Relaxed structures from a DFT study of Li on Ga's site in GaAl3P4 (P-43m)

They can include metastable forms and reference structures, such as a clean host or a free molecule. Learned potentials proposed many of the starting structures, and made any amorphous part.

A periodic cell (Al18Ga5LiP24, charge -2), relaxed in r2SCAN:
48
Lattice="-5.4726 -5.4726 5.4726 -5.4726 5.4726 5.4726 -5.4726 0 -10.9453" pbc="T T T"
P -6.833 1.359 -6.857
Li -10.946 -5.465 -5.47
Ga -5.465 0.006 -5.496
Al -8.228 2.743 -5.528
Al -8.231 -2.75 -5.44
P -9.561 -4.082 -4.089
P -6.829 -1.355 -4.11
P -9.577 1.376 -4.107
P -12.318 4.081 -4.097
Al -10.913 -2.751 -2.762
Al -10.993 2.741 -2.751
Al -5.469 -2.723 -2.73
Al -8.214 0.008 -2.747
Al -2.712 0.045 -2.721
P -6.838 -4.098 -1.36
P -9.583 -1.352 -1.364
P -4.084 -1.373 -1.373
P -12.325 1.359 -1.357
P -6.838 1.375 -1.376
P -9.57 4.097 -1.384
Al -8.207 -2.719 -0.003
Ga -10.962 0.003 0.006
Ga -5.452 0.005 -0.013
Al -8.208 2.749 -0.003
P -9.578 -4.098 1.354
P -12.331 -1.372 1.366
P -6.83 -1.351 1.356
P -9.577 1.374 1.37
P -4.089 1.36 1.353
P -6.843 4.098 1.377
Al -10.948 -2.723 2.723
Al -13.703 0.045 2.714
Al -8.2 0.008 2.74
Al -2.713 -0.049 2.71
Al -5.421 2.741 2.746
Al -5.502 -2.751 2.754
P -6.854 -4.082 4.082
P -9.585 -1.356 4.101
P -4.105 -1.368 4.103
P -6.839 1.376 4.101
P -4.099 4.083 4.091
Al -8.184 -2.751 5.432
Ga -10.949 0.005 5.487
Ga -5.472 -0.01 5.47
Al -8.188 2.742 5.521
P -6.839 -1.368 6.836
P -9.582 1.358 6.85
Al -8.23 -0.048 8.231

A periodic cell (Al18Ga5LiP24, atomic moments summing to 1 μB), relaxed in r2SCAN with forces of up to 0.15 eV/Å left:
48
Lattice="-5.4726 -5.4726 5.4726 -5.4726 5.4726 5.4726 -5.4726 0 -10.9453" pbc="T T T"
P -6.839 1.355 -6.839
Al -8.181 -2.724 -5.507
Ga -5.458 -0.007 -5.487
Al -8.208 2.75 -5.499
Li -10.938 5.421 -5.467
P -6.835 -1.361 -4.111
P -9.572 1.386 -4.116
P -9.476 -4.021 -4.03
Al -8.21 0.013 -2.755
Al -10.959 2.757 -2.764
Al -10.969 -2.735 -2.736
Al -13.664 -0.014 -2.749
Al -2.75 -0.029 -2.748
Al -5.471 2.733 -2.735
P -6.84 -4.098 -1.369
P -14.983 -1.37 -1.414
P -9.566 -1.366 -1.382
P -4.113 -1.382 -1.372
P -12.298 1.362 -1.384
P -6.838 1.362 -1.368
P -9.573 4.089 -1.373
Al -8.208 -2.733 -0.004
Ga -10.947 -0.005 -0.005
Ga -5.468 -0.006 -0.001
Al -8.207 2.728 -0.003
P -9.575 -4.099 1.362
P -12.303 -1.381 1.365
P -6.847 -1.37 1.376
P -1.44 -1.377 1.411
P -9.577 1.363 1.363
P -4.118 1.365 1.376
P -6.842 4.093 1.366
Al -5.446 -2.739 2.732
Al -13.664 -0.03 2.743
Al -8.204 0.012 2.746
Al -2.752 -0.008 2.741
Al -10.946 2.734 2.727
Al -5.456 2.761 2.756
P -6.938 -4.027 4.032
P -9.58 -1.362 4.1
P -4.115 -1.361 4.114
P -6.841 1.386 4.107
Al -8.233 -2.722 5.497
Ga -10.954 -0.009 5.477
Ga -5.471 0.017 5.469
Al -8.21 2.745 5.489
P -6.825 -1.36 6.822
P -9.578 1.353 6.834

A periodic cell (Al18Ga5LiP24, charge +2), relaxed in r2SCAN with forces of up to 0.13 eV/Å left:
48
Lattice="-5.4726 -5.4726 5.4726 -5.4726 5.4726 5.4726 -5.4726 0 -10.9453" pbc="T T T"
Al -8.129 0.028 -8.113
P -6.755 1.466 -6.844
P -9.491 -1.386 -6.694
P -10.889 -5.429 -5.398
Ga -10.885 0.055 -5.4
Ga -5.466 0.059 -5.446
Al -8.161 2.814 -5.399
Al -8.186 -2.742 -5.184
P -12.257 4.148 -4.159
P -12.185 -1.388 -4.015
P -6.769 -1.29 -4.006
P -9.517 1.427 -4.044
Al -2.837 0.12 -2.802
Al -10.657 -2.741 -2.717
Al -5.402 -2.69 -2.687
Al -8.135 0.087 -2.662
Al -10.875 2.808 -2.68
Al -13.59 0.028 -2.64
P -9.537 4.282 -1.404
P -6.766 -4.019 -1.292
P -9.476 -1.286 -1.299
P -4.04 -1.322 -1.316
P -12.31 1.464 -1.267
P -6.787 1.458 -1.3
Ga -5.445 0.033 0.05
Ga -10.899 0.063 0.033
Al -8.2 2.837 -0.002
Al -8.125 -2.652 0.069
P -9.614 -3.956 1.377
P -12.357 -1.19 1.418
P -9.521 1.44 1.389
P -4.009 1.35 1.409
P -6.833 4.157 1.427
P -6.758 -1.344 1.482
Al -13.717 0.346 2.705
Al -5.415 2.671 2.67
Al -5.376 -2.716 2.846
Al -10.963 -2.597 2.794
Al -8.169 0.06 2.768
Li -6.853 4.136 4.114
P -6.775 -4.178 4.181
P -9.492 -1.337 4.163
P -6.802 1.418 4.159
P -4.181 4.155 4.17
Ga -10.908 0.01 5.511
Al -8.125 -2.708 5.56
Al -8.278 2.663 5.566
P -9.549 1.337 6.953

A periodic cell (Al18Ga5LiP24, charge +4), relaxed in r2SCAN with forces of up to 0.10 eV/Å left:
48
Lattice="-5.4726 -5.4726 5.4726 -5.4726 5.4726 5.4726 -5.4726 0 -10.9453" pbc="T T T"
P -6.754 -1.274 -9.63
Al -8.169 0.073 -8.2
P -9.56 -1.308 -6.807
P -6.85 1.416 -6.774
Al -7.873 -2.394 -5.688
P -10.847 -5.361 -5.354
Ga -10.903 0.1 -5.417
Ga -5.424 0.094 -5.398
Al -8.227 2.803 -5.379
P -12.301 -1.302 -4.075
P -6.769 -1.299 -4.007
P -9.53 1.407 -4.05
Al -2.799 0.086 -2.777
Al -13.682 0.074 -2.672
Al -8.158 0.085 -2.686
Al -10.86 2.8 -2.741
Al -11.17 -2.4 -2.404
P -12.247 1.414 -1.357
P -6.758 -4.026 -1.287
P -15.126 -1.271 -1.268
P -9.479 -1.304 -1.311
P -4.048 -1.328 -1.325
P -6.8 1.423 -1.312
P -9.58 4.168 -1.308
Ga -5.456 0.012 0.038
Al -8.147 -2.683 0.072
Ga -10.852 0.093 0.062
Al -8.172 2.766 0.058
P -9.564 -3.993 1.396
P -12.263 -1.3 1.369
P -9.508 1.41 1.429
P -4.046 1.378 1.373
P -6.817 4.147 1.432
P -6.792 -1.347 1.452
Al -5.411 2.684 2.682
Al -10.913 -2.678 2.806
Al -5.43 -2.72 2.803
Al -8.161 0.032 2.79
Al -10.859 2.76 2.775
Al -13.364 -0.198 3.06
Li -6.786 4.151 4.142
P -6.753 -4.168 4.208
P -9.51 -1.343 4.156
P -6.809 1.435 4.152
Al -8.165 -2.718 5.528
Ga -10.881 -0.001 5.537
Al -8.265 2.695 5.554
P -9.573 1.387 6.925

A periodic cell (Al18Ga5LiP24, charge -1, atomic moments summing to 0.5 μB), relaxed in r2SCAN with forces of up to 0.12 eV/Å left:
48
Lattice="-5.4726 -5.4726 5.4726 -5.4726 5.4726 5.4726 -5.4726 0 -10.9453" pbc="T T T"
P -6.883 -1.378 -9.525
P -6.845 1.363 -6.855
Al -8.218 -2.763 -5.478
Ga -5.476 -0.005 -5.502
Al -8.204 2.755 -5.499
P -9.516 -4.105 -4.062
P -6.839 -1.372 -4.121
P -9.574 1.385 -4.118
P -4.116 1.367 -4.135
Al -10.93 -2.764 -2.764
Al -13.652 -0.014 -2.762
Al -8.21 0.005 -2.761
Al -2.733 0.035 -2.753
Al -10.958 2.755 -2.749
P -14.974 -1.379 -1.431
P -9.571 -1.367 -1.385
P -4.095 -1.364 -1.392
P -12.298 1.36 -1.376
P -6.836 1.367 -1.387
P -9.561 4.096 -1.376
Al -8.205 -2.731 -0.009
Ga -10.94 -0.006 -0.004
Ga -5.459 0.004 -0.015
Al -8.197 2.737 -0.008
P -12.304 -1.372 1.371
P -6.834 -1.357 1.351
P -9.567 1.368 1.363
P -4.097 1.373 1.356
P -6.844 4.107 1.362
Al -5.5 -2.762 2.736
Al -10.932 -2.734 2.725
Al -13.661 0.01 2.744
Al -8.193 0.008 2.736
Al -2.751 -0.02 2.736
Al -10.941 2.74 2.73
Al -5.452 2.762 2.734
P -6.864 -4.11 4.056
P -9.568 -1.363 4.097
P -4.12 -1.384 4.103
P -12.295 1.371 4.112
P -6.833 1.389 4.101
Al -8.182 -2.764 5.428
Ga -10.928 -0.003 5.479
Ga -5.466 0.002 5.46
Al -8.195 2.766 5.488
Li -5.483 5.448 5.455
P -6.822 -1.382 6.811
P -9.567 1.368 6.835

A periodic cell (Al18Ga5LiP24, charge +1, atomic moments summing to 1.5 μB), relaxed in r2SCAN:
48
Lattice="-5.4726 -5.4726 5.4726 -5.4726 5.4726 5.4726 -5.4726 0 -10.9453" pbc="T T T"
P -6.824 1.373 -6.845
Al -8.195 -2.715 -5.484
Ga -5.457 0.003 -5.471
Al -8.18 2.727 -5.444
P -9.517 -4.046 -4.06
P -6.832 -1.355 -4.109
P -9.565 1.368 -4.107
Al -2.741 -0.003 -2.75
Al -10.951 -2.718 -2.742
Al -5.473 -2.732 -2.75
Al -8.196 0.006 -2.742
Al -10.894 2.718 -2.709
P -6.836 -4.086 -1.372
P -9.564 -1.358 -1.378
P -4.112 -1.36 -1.381
P -12.31 1.373 -1.363
P -6.837 1.376 -1.371
P -9.563 4.117 -1.366
Al -8.203 -2.725 -0.008
Ga -10.931 -0.004 0.002
Ga -5.478 0.002 -0.011
Al -8.207 2.737 -0.007
P -9.571 -4.085 1.356
P -12.297 -1.361 1.371
P -6.844 -1.357 1.366
P -9.573 1.378 1.362
P -4.103 1.377 1.361
P -6.85 4.115 1.354
P -1.508 -1.504 1.506
Al -10.938 -2.737 2.736
Al -5.462 -2.718 2.73
Al -13.666 -0.004 2.737
Al -8.212 0.004 2.729
Al -5.514 2.731 2.71
Al -2.769 0.036 2.768
P -6.893 -4.044 4.049
P -9.578 -1.359 4.093
P -4.113 -1.362 4.115
P -6.845 1.367 4.098
Al -8.242 2.715 5.429
Al -8.215 -2.715 5.477
Ga -10.953 -0.004 5.457
Ga -5.473 0.016 5.473
Li -5.499 5.381 5.499
P -6.835 -1.358 6.831
P -9.594 1.367 6.838
Al -8.184 0.033 8.182
P -9.468 -1.466 9.467

A periodic cell (Al18Ga5LiP24, charge +3, atomic moments summing to 0.3 μB), relaxed in r2SCAN:
48
Lattice="-5.4726 -5.4726 5.4726 -5.4726 5.4726 5.4726 -5.4726 0 -10.9453" pbc="T T T"
P -6.767 -1.294 -9.627
Al -8.153 0.051 -8.162
P -9.53 -1.339 -6.764
P -6.819 1.43 -6.793
Al -8.018 -2.566 -5.471
P -10.858 -5.379 -5.366
Ga -10.892 0.08 -5.412
Ga -5.438 0.071 -5.421
Al -8.197 2.807 -5.386
P -12.26 -1.331 -4.054
P -6.763 -1.293 -4.007
P -9.523 1.414 -4.047
Al -2.813 0.099 -2.791
Al -13.642 0.055 -2.657
Al -8.145 0.083 -2.677
Al -10.865 2.804 -2.715
Al -10.973 -2.548 -2.536
P -6.757 -4.027 -1.284
P -15.12 -1.288 -1.279
P -9.478 -1.291 -1.301
P -4.042 -1.323 -1.317
P -12.262 1.432 -1.329
P -6.793 1.435 -1.306
P -9.555 4.208 -1.346
Ga -5.45 0.022 0.046
Al -8.179 2.796 0.034
Al -8.136 -2.67 0.067
Ga -10.877 0.076 0.052
P -9.585 -3.978 1.385
P -12.295 -1.265 1.392
P -9.517 1.425 1.411
P -4.027 1.369 1.389
P -6.818 4.152 1.432
P -6.779 -1.344 1.464
Al -5.409 2.682 2.682
Al -5.41 -2.715 2.82
Al -10.933 -2.645 2.803
Al -8.166 0.049 2.778
Al -10.867 2.771 2.785
Al -13.54 0.051 2.875
Li -6.816 4.153 4.142
P -6.765 -4.168 4.193
P -9.5 -1.339 4.156
P -6.804 1.427 4.157
Al -8.149 -2.711 5.537
Ga -10.893 0.003 5.523
Al -8.269 2.68 5.562
P -9.563 1.366 6.941

A periodic cell (Al36Ga11LiP48, charge -2), relaxed in r2SCAN:
96
Lattice="5.4726 10.9453 5.4726 5.4726 5.4726 -10.9453 -5.4726 10.9453 -5.4726" pbc="T T T"
P 1.366 15.044 -12.333
Al 2.724 13.681 -10.96
Ga -0.003 16.412 -10.966
Al 2.737 19.153 -10.952
Li 5.474 27.344 -10.941
P 4.102 9.559 -9.578
P 1.371 12.307 -9.58
P -1.368 15.042 -9.581
P 4.109 15.032 -9.584
P 1.37 17.781 -9.577
P 4.107 20.515 -9.578
Al 5.515 8.183 -8.229
Al 2.738 10.926 -8.219
Al -0.008 13.662 -8.21
Al 5.485 13.679 -8.198
Al 2.745 16.405 -8.218
Al -0.001 19.149 -8.21
Al 5.484 19.15 -8.209
Al 2.738 21.885 -8.205
Al 5.422 24.637 -8.23
P 4.096 6.837 -6.858
P 1.37 15.039 -6.856
P 1.365 9.569 -6.841
P 6.832 9.585 -6.831
P -1.385 12.31 -6.85
P 4.096 12.306 -6.845
P 6.858 15.039 -6.841
P 4.105 17.778 -6.847
P 1.368 20.514 -6.84
P 6.839 20.526 -6.84
P 4.101 23.246 -6.829
Al 2.735 8.189 -5.481
Ga -0.02 10.939 -5.476
Ga 5.47 10.94 -5.461
Al 2.736 13.676 -5.474
Ga 0.012 16.413 -5.477
Ga 5.495 16.411 -5.473
Al 8.23 19.124 -5.517
Al 2.749 19.15 -5.468
Ga 5.471 21.88 -5.483
Al -2.757 13.655 -5.431
Al 8.227 13.689 -5.422
P 1.365 6.835 -4.102
P -1.387 9.571 -4.108
P 4.09 9.567 -4.104
P -4.093 12.331 -4.093
P 1.369 12.308 -4.104
P 6.825 12.298 -4.094
P 4.106 15.041 -4.106
P 9.555 15.024 -4.086
P -1.358 15.057 -4.115
P 1.38 17.771 -4.122
P 6.858 17.779 -4.1
P 4.125 20.519 -4.114
Al -2.763 10.986 -2.764
Al 8.226 16.358 -2.754
Al 2.726 5.453 -2.735
Al -0.015 8.209 -2.749
Al 2.728 10.932 -2.729
Al -0.007 13.68 -2.737
Al 5.478 13.678 -2.725
Al -2.724 16.413 -2.726
Al 2.741 16.412 -2.735
Al 5.477 19.136 -2.748
Al 0.052 19.162 -2.719
Al 2.719 21.831 -2.72
P 1.368 4.087 -1.372
P -1.374 6.836 -1.375
P 4.101 6.834 -1.378
P 1.362 9.56 -1.364
P -1.366 12.307 -1.366
P 4.099 12.306 -1.37
P 1.368 15.042 -1.368
P -1.372 17.799 -1.373
P 4.117 17.774 -1.372
P 1.387 20.497 -1.392
P 6.832 15.046 -1.349
Al 2.716 19.165 -0.052
Ga -0.002 5.453 -0.002
Al 2.748 8.206 0.012
Ga 5.473 10.938 0.021
Ga 0.001 10.952 0.001
Al 2.737 13.678 0.01
Al 8.198 13.663 0.004
Ga 0.001 16.434 0
Ga 5.463 16.407 -0.002
P 1.371 6.833 1.37
P 4.106 9.566 1.384
P 1.367 12.303 1.365
P 6.845 12.306 1.385
P 4.105 15.054 1.366
P 1.371 17.799 1.37
Al 2.724 16.412 2.724
Al 2.765 10.981 2.764
Al 5.428 13.652 2.757
P 4.094 12.324 4.093

A periodic cell (Al36Ga11LiP48, atomic moments summing to 1 μB), relaxed in r2SCAN:
96
Lattice="5.4726 10.9453 5.4726 5.4726 5.4726 -10.9453 -5.4726 10.9453 -5.4726" pbc="T T T"
Al 0.005 13.678 -13.671
P 1.372 15.05 -12.309
Ga 0.004 10.95 -10.951
Al 2.739 13.685 -10.944
Ga -0.005 16.417 -10.949
Al 2.731 19.157 -10.949
P 4.099 9.575 -9.594
P 1.371 12.318 -9.579
P -1.37 15.05 -9.572
P 4.106 15.055 -9.579
P 1.366 17.788 -9.581
P 4.098 20.534 -9.585
Al 2.725 5.489 -8.215
Al 0.004 8.216 -8.217
Al 5.465 8.201 -8.231
Al 2.737 10.938 -8.222
Al -2.739 10.959 -8.209
Al 0.003 13.683 -8.208
Al 5.476 13.692 -8.21
Al 2.737 16.422 -8.214
Al 8.223 16.474 -8.191
Al 5.468 19.165 -8.217
Al 2.731 21.896 -8.215
P 4.099 12.318 -6.855
P 6.839 15.064 -6.851
P 4.1 6.845 -6.848
P 1.374 9.576 -6.845
P 6.836 9.577 -6.849
P -1.364 12.32 -6.84
P 1.374 15.053 -6.845
P 4.099 17.795 -6.848
P 9.572 17.781 -6.835
P 1.362 20.527 -6.847
P 6.835 20.528 -6.846
P 4.092 23.254 -6.829
Al 2.731 2.742 -5.467
Ga 0 5.476 -5.466
Al -2.716 8.207 -5.472
Al 2.737 8.208 -5.475
Ga 0.005 10.948 -5.473
Ga 5.459 10.945 -5.482
Al -2.745 13.676 -5.471
Al 2.734 13.681 -5.474
Al 8.199 13.691 -5.489
Ga 0.001 16.422 -5.475
Ga 5.47 16.424 -5.475
Al 8.225 19.142 -5.524
Al 2.733 19.164 -5.478
P 1.374 6.842 -4.1
P -1.353 9.577 -4.099
P 4.101 9.577 -4.103
P 1.373 12.316 -4.1
P 6.828 12.314 -4.111
P -1.363 15.053 -4.104
P 4.097 15.052 -4.11
P 1.37 17.792 -4.106
P 6.841 17.798 -4.118
P 4.101 20.525 -4.11
P -4.028 12.346 -4.033
P 9.515 14.977 -4.031
Al 2.731 5.465 -2.729
Al 0.009 8.21 -2.732
Al 5.472 8.207 -2.738
Al -2.713 10.949 -2.718
Al 2.738 10.945 -2.732
Al 0.004 13.684 -2.734
Al 5.462 13.687 -2.741
Al 2.737 16.424 -2.734
Al -0.001 19.175 -2.728
P 1.36 4.1 -1.367
P -1.373 6.847 -1.374
P 4.099 6.845 -1.366
P 1.372 9.58 -1.363
P -1.35 12.322 -1.351
P 4.101 12.319 -1.368
P 6.832 15.045 -1.368
P 1.368 15.061 -1.37
P -1.375 17.791 -1.379
P 4.125 17.78 -1.375
P 1.443 20.466 -1.403
Ga 0.001 5.478 0
Al 2.743 8.22 0.01
Ga 0.013 10.956 0.012
Ga 5.474 10.951 0.007
Al 2.736 13.691 0.001
Ga -0.002 16.432 -0.003
P 1.372 6.849 1.371
P 4.101 9.592 1.378
P 1.368 12.326 1.367
P 6.83 12.326 1.378
P 4.106 15.049 1.37
P 1.374 17.79 1.369
Al 2.732 5.471 2.73
Al 2.734 16.418 2.732
Al 5.43 13.665 2.763
Li 5.467 10.935 5.465

A periodic cell (Al36Ga11LiP48, charge +2), relaxed in r2SCAN:
96
Lattice="5.4726 10.9453 5.4726 5.4726 5.4726 -10.9453 -5.4726 10.9453 -5.4726" pbc="T T T"
Al 2.646 16.686 -13.767
Al 2.746 10.93 -13.665
Al 0.039 13.709 -13.702
P 1.371 15.152 -12.394
P 4.095 12.321 -12.318
P 4.102 17.829 -12.312
P 4.097 23.282 -12.317
Ga 5.463 10.937 -10.953
Al 2.708 13.718 -10.991
Ga 5.432 16.397 -10.983
P 5.472 5.488 -10.938
Al 2.759 8.178 -10.899
Ga 0.006 10.956 -10.933
Ga -0.004 16.413 -10.94
Al 2.756 19.172 -10.916
Ga 5.48 21.894 -10.935
P 4.201 9.491 -9.562
P 1.371 12.317 -9.572
P 6.831 12.308 -9.581
P -1.377 15.047 -9.566
P 4.081 15.049 -9.591
P 1.368 17.793 -9.58
P 6.772 17.847 -9.642
P 4.11 20.547 -9.554
P 6.849 23.252 -9.566
Al 5.698 8.136 -8.25
Al 8.066 16.455 -8.345
Al 2.757 5.507 -8.229
Al -0.009 8.22 -8.194
Al 2.765 10.903 -8.232
Al -2.76 10.979 -8.182
Al 8.205 10.956 -8.209
Al -0.037 13.661 -8.184
Al 5.444 13.663 -8.235
Al 2.719 16.412 -8.215
Al 5.465 19.176 -8.184
Al 2.746 21.883 -8.172
P 4.186 6.845 -6.907
P 4.091 12.302 -6.856
P 1.358 15.028 -6.852
P 6.836 15.034 -6.862
Li 9.511 15.018 -6.898
P 4.1 17.784 -6.852
P 4.118 23.297 -6.859
P 1.374 9.575 -6.847
P 6.876 9.588 -6.825
P -1.437 12.318 -6.755
P 9.568 17.661 -6.845
P 1.36 20.512 -6.831
P 6.871 20.498 -6.812
Al 2.743 2.748 -5.474
Ga 0.008 5.482 -5.46
Al 2.757 8.189 -5.508
Ga 0.003 10.941 -5.471
Ga 5.434 10.914 -5.492
Al 2.729 13.671 -5.477
Ga -0.02 16.387 -5.506
Ga 5.461 16.417 -5.475
Al 2.756 19.167 -5.481
Al -2.759 8.239 -5.428
Al 8.077 13.56 -5.436
Al -2.777 13.611 -5.246
P 9.582 15.061 -4.234
P 1.421 17.73 -4.156
P 1.372 6.843 -4.097
P 4.091 9.555 -4.112
P -1.45 9.68 -4.094
P 1.367 12.318 -4.1
P 4.11 15.037 -4.109
P -1.354 15.062 -4.065
P 6.824 17.783 -4.099
P 4.081 20.539 -4.075
P 6.783 12.254 -4.047
Al 0.03 19.036 -2.863
Al -0.048 8.243 -2.76
Al 0.042 2.704 -2.707
Al 2.711 5.431 -2.704
Al 5.466 8.199 -2.74
Al 2.729 10.937 -2.748
Al 0.026 13.697 -2.716
Al 5.46 13.693 -2.712
Al 2.769 16.411 -2.723
P 4.088 6.829 -1.378
P 1.35 9.575 -1.388
P 4.09 12.311 -1.367
P 1.387 15.072 -1.361
P 6.866 15.066 -1.388
P 1.235 20.534 -1.357
P 1.382 4.017 -1.268
P 4.08 17.822 -1.347
Al 2.705 8.187 -0.025
Ga 5.465 10.943 -0.004
Al 2.757 13.704 -0.004
P 4.074 9.561 1.367
P 6.841 12.308 1.358
P 4.127 15.025 1.405

A periodic cell (Al36Ga11LiP48, charge +4), relaxed in r2SCAN:
96
Lattice="5.4726 10.9453 5.4726 5.4726 5.4726 -10.9453 -5.4726 10.9453 -5.4726" pbc="T T T"
P 1.327 15.049 -12.306
Al 2.739 13.662 -10.935
Ga 0.012 16.441 -10.895
Al 2.732 19.144 -10.904
P 4.093 9.592 -9.619
P 1.359 12.306 -9.592
P -1.374 15.052 -9.586
P 4.088 15.053 -9.579
P 1.372 17.794 -9.552
P 4.1 20.533 -9.581
Al 2.712 10.964 -8.208
Al 0.017 13.691 -8.239
Al 5.464 13.688 -8.223
Al 2.735 16.415 -8.197
Al 5.455 19.172 -8.202
Al 2.744 21.871 -8.189
Al 5.5 24.612 -8.249
Al 5.193 8.504 -7.922
P 1.364 9.577 -6.851
P -1.356 12.283 -6.856
P 4.103 12.321 -6.861
P 4.109 17.789 -6.851
P 4.108 23.284 -6.874
P 4.091 6.81 -6.833
P 6.887 9.596 -6.825
P 1.364 15.039 -6.843
P 6.853 15.051 -6.849
P 1.362 20.525 -6.83
P 6.858 20.498 -6.837
Al -2.444 13.978 -5.755
Al 2.71 8.219 -5.459
Ga 0.056 10.968 -5.465
Ga 5.444 10.964 -5.465
Al 2.75 13.689 -5.479
Ga 0.013 16.437 -5.509
Ga 5.467 16.427 -5.476
Al 2.756 19.169 -5.496
Ga 5.467 21.889 -5.485
P -5.42 11.002 -5.42
Al 8.098 13.581 -5.443
Al 8.193 19.118 -5.45
P 9.62 15.089 -4.222
P 1.357 6.835 -4.115
P -1.355 9.578 -4.149
P 4.109 9.567 -4.114
P 1.4 12.319 -4.105
P -1.345 15.071 -4.063
P 4.119 15.05 -4.114
P 1.433 17.751 -4.146
P 6.812 17.8 -4.096
P 4.072 20.544 -4.092
P 6.806 12.28 -4.046
Al 0.035 19.048 -2.854
Al 2.74 5.491 -2.763
Al 8.197 16.447 -2.781
Al 0.014 8.191 -2.735
Al 5.471 8.217 -2.727
Al 2.755 10.94 -2.741
Al 0.049 13.671 -2.747
Al 5.454 13.696 -2.72
Al 2.76 16.397 -2.732
Al 5.442 19.175 -2.731
Al 2.694 21.92 -2.749
Al -2.437 10.664 -2.44
P 1.329 4.118 -1.382
P -1.379 6.843 -1.383
P 4.089 6.849 -1.375
P 1.371 9.581 -1.387
P 4.1 12.315 -1.368
P -1.344 12.359 -1.351
P 1.368 15.061 -1.375
P 6.856 15.071 -1.403
P -1.375 17.808 -1.379
P 4.075 17.809 -1.368
P 1.254 20.561 -1.328
Ga 0.006 5.524 0.003
Al 2.726 8.214 -0.013
Ga 0.014 10.912 0.011
Ga 5.471 10.954 -0.006
Al 2.749 13.7 -0.022
Al 8.217 13.702 -0.032
Ga -0.004 16.411 -0.007
Ga 5.464 16.417 -0.007
Al 2.7 19.14 0.025
P 6.851 12.328 1.338
P 1.328 12.376 1.323
P 1.367 6.861 1.364
P 4.098 9.577 1.378
P 4.113 15.024 1.382
P 1.372 17.759 1.368
Al 2.625 10.983 2.624
Al 2.719 5.509 2.715
Al 5.497 13.644 2.719
Al 2.744 16.392 2.74
Li 4.103 9.57 4.081
P 4.139 12.207 4.139

A periodic cell (Al36Ga11LiP48, charge -1, atomic moments summing to 0.5 μB), relaxed in r2SCAN with forces of up to 0.10 eV/Å left:
96
Lattice="5.4726 10.9453 5.4726 5.4726 5.4726 -10.9453 -5.4726 10.9453 -5.4726" pbc="T T T"
Al 2.738 21.888 -13.678
P 1.37 15.053 -12.325
P 4.095 23.261 -12.319
Al 2.731 13.691 -10.952
Ga -0.003 16.415 -10.957
Al 2.736 19.161 -10.95
Li 5.464 5.478 -10.943
Ga -0.004 10.951 -10.944
P 4.11 9.571 -9.582
P 1.37 12.319 -9.575
P -1.374 15.05 -9.574
P 4.105 15.054 -9.579
P 1.368 17.788 -9.58
P 4.101 20.528 -9.576
P 6.842 23.259 -9.574
Al 5.521 8.197 -8.237
Al -2.762 10.948 -8.185
Al 2.745 10.937 -8.221
Al -0.011 13.675 -8.205
Al 5.477 13.69 -8.205
Al 2.737 16.42 -8.211
Al 8.225 16.466 -8.19
Al 5.477 19.163 -8.212
Al 2.73 21.891 -8.208
Al 5.457 24.625 -8.21
P 4.113 6.846 -6.862
P 1.372 9.578 -6.848
P 6.837 9.586 -6.835
P -1.383 12.324 -6.832
P 4.1 12.317 -6.846
P 1.37 15.046 -6.848
P 6.847 15.054 -6.846
P 4.102 17.794 -6.845
P 1.363 20.521 -6.84
P 6.834 20.53 -6.836
P 4.093 23.251 -6.828
Ga 0.001 5.476 -5.476
Al 2.741 8.198 -5.487
Ga -0.01 10.943 -5.476
Ga 5.467 10.941 -5.471
Al 2.734 13.68 -5.473
Al 8.201 13.677 -5.46
Ga 0.001 16.416 -5.475
Ga 5.482 16.421 -5.476
Al 8.237 19.145 -5.518
Al 2.736 19.159 -5.47
Al -2.76 13.674 -5.423
P 1.372 6.845 -4.104
P -1.378 9.581 -4.103
P 4.096 9.57 -4.106
P -4.088 12.327 -4.095
P 1.366 12.315 -4.104
P 6.821 12.302 -4.102
P 4.105 15.049 -4.109
P 9.54 14.972 -4.077
P -1.361 15.062 -4.107
P 1.372 17.778 -4.119
P 6.855 17.793 -4.118
P 4.1 20.526 -4.098
Al -2.757 10.993 -2.757
Al 8.233 16.409 -2.766
Al 2.726 5.465 -2.728
Al -0.006 8.217 -2.743
Al 5.472 8.207 -2.739
Al 2.733 10.944 -2.737
Al -0.005 13.689 -2.737
Al 5.471 13.684 -2.736
Al 2.737 16.419 -2.74
Al 0.003 19.15 -2.74
Al 5.48 19.15 -2.746
P 1.366 4.1 -1.363
P -1.374 6.848 -1.374
P 4.1 6.845 -1.371
P 1.366 9.58 -1.368
P -1.367 12.321 -1.367
P 4.097 12.319 -1.369
P 1.369 15.055 -1.372
P 6.845 15.05 -1.373
P 4.119 17.778 -1.378
P 1.406 20.441 -1.412
Ga 0.001 5.473 0
Al 2.739 8.217 0.006
Ga 5.469 10.948 0.01
Ga -0.002 10.965 -0.002
Al 2.732 13.689 0.005
Al 8.199 13.678 0.006
Ga -0.003 16.428 -0.002
Al 2.738 19.15 -0.009
P 1.373 6.847 1.374
P 4.097 9.582 1.375
P 1.362 12.318 1.363
P 6.827 12.322 1.381
P 4.108 15.057 1.362
Al 2.732 16.418 2.733
Al 5.428 13.674 2.765
P 4.094 12.322 4.092
